Simulation summary

1. B-Ta2O5, Au_i: HSE06 (remark: a lower state may be missing; spin-orbit coupling matters here, and is left out; less sure for a partly filled d or f shell; an unsure finite-size correction; the host's gap is unsure; this method missed its lab check) (5+/3+) transition level above the valence band 1.18 eV, (5+/3+) transition level below the conduction band 3.58 eV
2. aqueous-phase deprotonation step [Si(C2O4)2(H2O)2] → [Si(C2O4)2(OH)(H2O)]⁻ + H⁺, ligand, in any protonation state: oxalate: DLPNO-CCSD(T)/CBS//B3LYP-D4 plus ωB97M-V/SMD solvation with no outer waters and a literature proton hydration energy (remark: the same calculation in ωB97M-V/SMD missed its lab check; the method's mean absolute error on like measurements is 4.4 log units) pKa value at 25 °C -8.0
3. clean Si(100)-p(2×2) asymmetric-dimer surface after addition of 10.2 Cl/nm², one impact of a neutral 25 eV Ar atom, incident along the normal, on a line that passes 1.95 Å from Cl 1.1 Å below the top and 1.75 Å from Si 4.3 Å below the top, slab at 0 K, at the moment of the greatest force on the projectile: r2SCAN (remark: not checked against measurements; one trajectory, not a mean) potential energy with respect to the substrate at rest and the projectile at infinite separation 13.86 eV
4. amorphous In-Ga oxide (In:Ga = 1:5), O atom (of a hydroxyl; neighbours Ga at 1.88 Å (which has 4 O), In at 2.14 Å (6 O); H at 0.973 Å; 0.97 Å from the defect) at interstitial H (charge +1; as a hydroxyl; nearest metals Ga at 2.4 Å, Ga at 2.6 Å, In at 2.7 Å, Ga at 2.9 Å and Ga at 3.6 Å): HSE06 ΔSCF on r²SCAN geometries (remark: a learned potential made the glass; without the cell's charged background, about 0.2 eV higher per unit of positive charge) O 1s core-level shift (CLS) from the mean O binding energy in the pristine film 1.62 eV
5. In-Ga-Zn oxide (amorphous, 1:1:4 metal atomic ratio), O atom (bonded to 3 In and 1 Zn; 2.92 Å from the defect) at an O vacancy (charge 0; the missing O was bonded to 4 Zn; nearest metals Zn at 1.5 Å, Zn at 1.8 Å, Zn at 1.9 Å, Zn at 3.2 Å and Zn at 3.3 Å): HSE06 on r²SCAN geometries (remark: such values missed their lab check; a learned potential made the glass) ¹⁷O C_Q 3.37 MHz
6. pristine Ru(0001), ordered monolayer of the phosphonic acid C11H26NO3P (R-PO(OH)2 → RPO3H* + ½ H2, R = 11-aminoundecyl), 3.17 molecules per nm², 1 per cell: rev-vdW-DF2 number of gauche defects in the tails 0 per cell, average number of bonds between adsorbate and surface, N_b 2 per molecule, average O(molecule)–Ru(surface) bond distance 2.15 Å
7. gas-phase ion-pair formation e⁻ + FeCp(NH2) → FeCp⁺ + NH2⁻ + e⁻: ωB97M-V//ωB97X-D3(BJ) (remark: not checked against measurements) thermochemical onset at 0 K 9.60 eV
8. cubic ZnSe, Sb_Se: r²SCAN with HSE06 band edges + a polaron self-interaction correction (remark: may be too deep; the host's gap may be too narrow; this method missed its lab check) acceptor ionization energy (0/-) 1.11 eV, (0/-) acceptor level below the conduction band 1.31 eV; vs measured: ZnSe (F-43m): defect level above the valence band = 1.3 eV (for Sb, acceptor), defect level above the valence band = 0.7 eV (for Sb, acceptor)
9. Ce-alloyed polar Pca2₁ Hf0.5Zr0.5O2 with Ce on 6.25% of cation sites, (111) film at +1% biaxial strain, one quasi-random Hf15Zr15Ce2O64 cell: r2SCAN (remark: not checked against measurements) calculated band-gap energy (counting any defect levels) 2.29 eV
10. W at the coincidence interface of Mo(110) with TiN(001), one solute atom per 0.84 nm², matched at 12:10 surface cells, rotated by 26.2°, TiN strained by -1.9% and -4.1%: r2SCAN (remark: not checked against measurements; an idealized interface, with no sites tried inside the TiN; the fracture surfaces are metastable) solute free-surface segregation energy, TiN fracture surface vs bulk Mo substitutional site (negative if favourable) 5.38 eV
11. MeOH adsorbed on α-cristobalite SiO2(101) with 4.9 Si-CH3 per nm², coverage 0.61 per nm², intact: RPBE-D3//r²SCAN+rVV10 (remark: not checked against measurements) adsorption energy, negative when adsorption is favourable -0.37 eV
12. amorphous oxide of In and Ga in the atomic ratio 1:1, Ga atom (bonded to 4 O; 3.48 Å from the defect) at an O vacancy holding one H (charge +1; as H on metal; the missing O was bonded to 2 In and 2 Ga; nearest metals In at 2.2 Å, Ga at 2.4 Å, Ga at 2.4 Å, In at 2.8 Å and Ga at 3.4 Å): r2SCAN (remark: not checked against measurements; a learned potential made the glass; without the cell's charged background, about 0.2 eV higher per unit of positive charge; with the core hole its sign may differ) initial-state ΔBE(Ga 1s) vs. the Ga mean in the defect-free film 0.08 eV, initial-state chemical shift of the Ga 1s XPS binding energy from the same atom's defect-free value -0.01 eV
13. zinc-blende SiGe (space group F-43m), C on Si's site next to interstitial H, an ordered alloy, charge 0, spin 1/2, about C3v symmetry, nucleus: Ge with 4 Si at 2.40 to 2.41 Å, 3.92 Å from the atom with the most spin, mean of 6 alike: PBEsol on HSE06 geometries Voronoi spin population of the atom 0.005 electrons
14. the reaction Si2H6* → SiH3SiH2* + H* on Mo(110) precovered with 1.7 (CH3)3CN per nm², 1.75 nm² cell: harmonic transition-state theory on RPBE//rev-vdW-DF2 (remark: an adsorbed state may be short-lived; only a state on top of the layer, and a chemisorbed one may have been missed; it may split as it lands; the saddle is mainly another motion than the bond's breaking; the reactant is unbound in this method, so this means little) log10 k_f(200 °C) in s⁻¹ 7.7, log10 k_f(300 °C) in s⁻¹ 8.3, log10 k_f(400 °C) in s⁻¹ 8.8
15. gaseous BMe2(OCH2CF3), name: dimethyl(2,2,2-trifluoroethoxy)borane: B2GP-PLYP-D3(BJ)//ωB97X-D3(BJ) (remark: not checked against measurements) vertical ionisation energy (VIE) 10.84 eV, first adiabatic ionization energy 9.91 eV
16. Ti-alloyed polar Pca2₁ HfO2 with Ti on 6.25% of cation sites, clamped to the polar phase's (111) plane at 0% biaxial strain, in its own lowest orientation, one quasi-random Hf30Ti2O64 cell: PBEsol (remark: not checked against measurements) total energy relative to the ferroelectric orthorhombic (Pca2_1) film 0.0 meV per formula unit
17. Dy-doped rocksalt AlN with 4.17% of the cation sites substituted, stress-free, one quasi-random Al46Dy2N48 cell: r2SCAN (remark: the same calculation in HSE06 missed its lab check; 4f levels left out) calculated band-gap energy (counting any defect levels) 4.53 eV
18. reaction Rh(C2H4)2(Cp)* + H* → Rh(C2H4)2* + CpH* on Al/Rh-terminated RhAl(110): harmonic transition-state theory on RPBE//rev-vdW-DF2 (remark: the path may rise further; only an estimate, as no saddle converged) log10(k_f/s⁻¹) at 200 °C, per site at unit coverages -3.1, log10(k_f/s⁻¹) at 300 °C, per site at unit coverages -0.3, log10(k_f/s⁻¹) at 400 °C, per site at unit coverages 1.6, log10 of the backward rate constant in site⁻¹ s⁻¹ at 300 °C and unit coverages -6.2
19. Al(C2H5)2(acac) adsorbed on Al-terminated θ-CuAl2(001), acac: acetylacetonate: r²SCAN+rVV10//rev-vdW-DF2 (remark: the same calculation in rev-vdW-DF2 missed its lab check on binding energies) harmonic Gibbs free energy of adsorption at 10 Pa and 200 °C -0.45 eV, harmonic Gibbs free energy of adsorption at 10 Pa and 300 °C -0.12 eV, harmonic Gibbs free energy of adsorption at 10 Pa and 400 °C 0.21 eV
20. nitrided SiO2 on Si(110), N atom (bonded to 1 H at 1.01 Å and 2 Si at 1.69 to 1.71 Å; 0.3 Å into the amorphous SiO2 from the interface) in a stack: HSE06 (remark: one small model of the interface) IAO-derived net atomic charge q(N) in the ground state -1.04 e
21. hydroxylated α-Al2O3(0001), with 15.3 bridging OH per nm², surface O atom (bonded to 2 Al, and to Al of the adsorbate; accepting an H bond from O; level with the adsorbate-free surface's top heavy atom) beside the adsorbed product of the step O-H* + AlMe3 → O-AlMe2* + CH4, coverage 0.73 per nm²: r²SCAN on r²SCAN+rVV10 geometries (remark: the product may have lower forms) Bader effective charge of oxygen in the ground state -1.65 e, final-state Bader charge of O, including the core-hole charge -0.93 e
22. TiSi2 (space group Cmcm), randomly located oxygen interstitial defects (O_i), 6.1 per 100 lattice sites: PBEsol d_min(O–O) 2.39 Å, minimum O–Ti nearest-neighbor distance 2.00 Å, minimum O–Si nearest-neighbor distance 1.66 Å, d_min(Ti–Ti) 3.23 Å, minimum Ti–Si nearest-neighbor distance 2.36 Å, d_min(Si–Si) 2.37 Å
23. Al-substituted rutile TiO2 (8-f.u. supercell, 2 Al_Ti, 1 oxygen vacancy), lowest arrangement found, (101) film strained 50% of the way to the lattice of SnO2, space group P1, the ideal rutile cell's axes, single domain at 0 K and fixed strain: LDA (remark: the same calculation in r2SCAN+rVV10 missed its lab check; the cell is polar, so this may be a frozen ferroelectric's response; undoped rutile TiO2 comes out much too soft) smallest principal static dielectric constant ε_s,min 24.6, intermediate principal static dielectric constant 31.7, ε_static (largest eigenvalue) 90.1
24. amorphous form of InGaZnO4, O atom (bonded to 2 In, 1 Ga and 1 Zn; 4.00 Å from the defect) at interstitial H (charge -1; as H on metal; nearest metals Zn at 1.7 Å, In at 1.8 Å, Ga at 2.9 Å, Zn at 3.0 Å and In at 3.2 Å): HSE06 on r²SCAN geometries (remark: such values missed their lab check; a learned potential made the glass; usually not the lowest form at this charge; includes a lasting rearrangement of the glass) ¹⁷O C_Q 1.49 MHz
25. gas-phase dissociative electron attachment e⁻ + Rh(C5Me5)(CO) → Rh(CO) + C5Me5⁻: B2GP-PLYP-D3(BJ)//ωB97X-D3(BJ) (remark: not checked against measurements; a ground state's spin is unsure) thermochemical onset at 0 K 1.99 eV
26. silicon (space group Fd-3m) substitutionally doped with gallium to 3.9×10²⁰ atoms/cm³ (0.781 atomic percent), periodic array of neutral dopants, at the undoped r2SCAN lattice: r2SCAN (remark: the same calculation in HSE06 missed its lab check) Δm*_opt/m*_opt due to SOC (undoped host, rigid bands, same p) 3 %
27. anatase TiO2 with 1 Nd for Ti and 1 Ta for Ti in 8 formula units, lowest arrangement found, stress-free, space group P1, the ideal anatase cell's axes a ≤ b: r²SCAN+rVV10 (remark: not checked against measurements; from finite fields, so perhaps 2-3% low) optical relative permittivity parallel to a 5.49, bb component of the electronic dielectric tensor 5.41, clamped-ion dielectric constant in the c direction 5.02
28. the gas-phase dissociative ionization e⁻ + AlH2(NEt2) → AlH2 + NEt2⁺ (rearranged) + 2 e⁻: B2GP-PLYP-D3(BJ)//ωB97X-D3(BJ) (remark: not checked against measurements) thermochemical onset at 0 K 9.09 eV
29. OH-terminated m-HfO2(-111) (terminal OH: 2.3 nm⁻², bridging OH: 2.3 nm⁻²), O atom (bonded to C, and to Hf of the surface; O-C 1.18 Å, O-surface Hf 2.43 Å) of intact adsorbed CoCp(CO)2, coverage 0.76 per nm²: r²SCAN on r²SCAN+rVV10 geometries (remark: a bond of the surface opens) Bader effective charge of oxygen in the ground state -1.24 e
30. bare AlN(10-10), C atom (in C3H9Si; bonded to 3 H and Si, and to Al of the surface) of reacted SiMe3Cl (split into C3H9Si (on Al and N) and Cl (on Al)), coverage 1.08 per nm²: r²SCAN ΔSCF on r²SCAN+rVV10 geometries (remark: not checked against measurements; other products may be lower) C 1s core-level shift with respect to C bound to 3 H and Si in gaseous trimethylchlorosilane -0.39 eV, initial-state part of the C 1s shift (relative to C bonded to 3 H and Si in gaseous SiMe3Cl) 1.14 eV, final-state (screening) part of the C 1s shift (relative to C bonded to 3 H and Si in gaseous SiMe3Cl) -1.53 eV
31. transition state of the gas-phase reaction CoCp2 + Si(NH2)4 → Co(NHSi(NH2)3)Cp + CpH, quartet path; second reactant: a molecular model of an amino group; surface modeled: silicon nitride: ωB97X-D3(BJ) (remark: another of the model's groups binds in the highest saddle, which may lie too low) r(Co–C) for the bond being broken 2.62 Å, MBO(Co–C) for the breaking bond 0.44, r(H–N) for the bond being broken 1.48 Å, MBO(H–N) for the breaking bond 0.25, bond-forming Co···N distance 2.06 Å, BO_Mayer(Co–N) of the forming bond 0.50
32. cubic zinc-blende GaN with 16.7% of the cations substituted by Gd, stress-free, one quasi-random Ga40Gd8N48 cell: LDA (remark: not checked against measurements) cell length a 4.584 Å